formula & symmetry & method & calculated band gap [eV] \\
\hline
AgBrTe4Zn4 & No. 8 & HSE06 hybrid DFT & 2.15 \\